Simulation summary

When one Fe adatom on free-standing monolayer 1H-MoS₂ with a 21.8° pentagon/heptagon tilt grain boundary (S-S bonded) is calculated with HSE06+rVV10 on r2SCAN+rVV10 geometries (remark: not checked against measurements; leaving the opening costs more), the out-of-plane migration barrier through the layer, starting at the deepest site is 0.93 eV.

When initially bare Al(110), after adsorbing 13.3 O per nm² (0.90 nm² cell) is calculated with r2SCAN+rVV10 (remark: a rebuilt layer, which a real surface needn't reach; from a provisional projection), the average O-Al ICOHP for added O bonded to 3 Al (at least one of them more than 0.6 Å above the O) is -5.39 eV and the ICOBI_avg(O–Al) for introduced O bound to 3 Al (the highest of them more than 0.6 Å above that O) is 0.51.

We ran r2SCAN+rVV10 on tetragonal (P42/nmc) HfO2 with Sr on 9.38% of the cation sites and compensating vacancies on 4.69% of the O sites (stress-free, one quasi-random Hf29Sr3O61 cell) (remark: not checked against measurements; the tetragonal cell is distorted, and is tetragonal only on average) and found that its shortest pseudocubic lattice parameter is 5.101 Å, its pseudocubic lattice parameter b_pc, with a_pc ≤ b_pc ≤ c_pc is 5.125 Å and its longest cell edge in the pseudocubic setting is 5.152 Å.

When AlBr₂I on the γ-TiAl(110) surface terminated by Al is calculated with optB88-vdW//rev-vdW-DF2 (remark: the same calculation in rev-vdW-DF2 missed its lab check), the E_ads (negative if bound) is -2.16 eV and the E_f (vs. Al(s), HBr(g), HI(g), H₂(g)) is -5.32 eV.